DFT results

formula & case & method & remark & SAM thickness (uncoated surface's top atom to molecules' top atom, H atoms excluded) [angstrom] \\
\hline
bare Cu(111) & ordered monolayer of the phosphonic acid C12H24F3O3P (R-PO(OH)2 → RPO3H* + ½ H2, R = 12,12,12-trifluorododecyl), 3.64 molecules per nm², 1 per cell & rev-vdW-DF2 & this kind of calculation missed its lab check & 13.7 \\
pristine Mo(110) & ordered monolayer of the phosphonic acid C18H39O3P (R-PO(OH)2 → RPO3H* + ½ H2, R = octadecyl), packing density 4.77 molecules/nm², 1 per supercell & rev-vdW-DF2 & this kind of calculation missed its lab check & 22.4 \\
bare rutile TiO2(110) & ordered monolayer of the phosphonic acid C8H19O3P (R-PO(OH)2 → RPO3H* + H*, R = octyl, H* on a surface anion), packing density 3.49 molecules/nm², 2 per supercell & rev-vdW-DF2 & this kind of calculation missed its lab check; sensitive to the slab's thickness; protons moved, so the layer isn't quite the equation's product & 8.3 \\
pristine Ru(0001) & ordered monolayer of the alcohol C18H38O (R-OH → RO* + ½ H2, R = octadecyl), packing density 3.97 molecules/nm², 1 per supercell & rev-vdW-DF2 & this kind of calculation missed its lab check & 17.8 \\
pristine Ni(111) & ordered monolayer of the thiol C4H10S (R-SH → RS* + ½ H2, R = butyl), packing density 5.5 molecules/nm², 2 per supercell & rev-vdW-DF2 & this kind of calculation missed its lab check & 6.6 \\
hydroxylated (0001) surface of α-quartz SiO$_2$ (geminal silanols, 9.7 OH/nm²) & ordered monolayer of the silanetriol C4H12O3Si (O-H* + R-Si(OH)3 → O-Si(OH)2R* + H2O, R = butyl), packing density 3.25 molecules/nm², 2 per supercell & rev-vdW-DF2 & this kind of calculation missed its lab check; the silanes aren't cross-linked; includes a rearrangement of the surface & 5.8 \\
unmodified HfO$_2$($\bar{1}$11) in the monoclinic phase & ordered monolayer of the carboxylic acid C7H6O2 (R-COOH → RCOO* + H*, R = phenyl, H* on a surface anion), packing density 4.58 molecules/nm², 2 per supercell & rev-vdW-DF2 & this kind of calculation missed its lab check & 5.9 \\
bare Cu2O(111) & ordered monolayer of the amine C4H11N (R-NH2 → RNH2*, R = butyl), 3.23 molecules per nm², 1 per cell & rev-vdW-DF2 & this kind of calculation missed its lab check; a non-stoichiometric surface may be more stable; includes a rearrangement of the surface & 4.1 \\